Calculated properties

formula; system; method; remark; result
baddeleyite-type hafnium oxide; molybdenum-on-hafnium substitution, charge -2, spin 1, about C1 symmetry, nucleus: O with 3 Hf at 2.11 to 2.19 Å and 1 Mo at 2.36 Å, 2.36 Å from the atom with the most spin; HSE06 hybrid DFT; this charge is never the stable one; "isotropic ¹⁷O hyperfine constant A_iso -5.38 MHz; oxygen-17 anisotropic hyperfine constant b, defined by A∥ = a + 2b 1.03 MHz; ¹⁷O quadrupolar coupling constant C_Q -0.96 MHz; quadrupolar asymmetry parameter η_Q 0.15; Voronoi spin population of the atom 0.042 electrons; s-projected spin magnetization within the atom's PAW sphere 0.001 electrons"
low quartz (silica); zirconium-on-silicon substitution paired with an oxygen-site vacancy, charge +1, spin 1/2, about C1 symmetry, nucleus: O with 2 Si at 1.60 to 1.61 Å, 3.83 Å from the atom with the most spin; DD-PBE0 on HSE06 geometries; this charge is never the stable one; "isotropic ¹⁷O hyperfine constant A_iso -2.75 MHz; oxygen-17 anisotropic hyperfine constant b, defined by A∥ = a + 2b -0.61 MHz; ¹⁷O quadrupolar coupling constant C_Q -5.43 MHz; Voronoi spin population of the atom 0.003 electrons"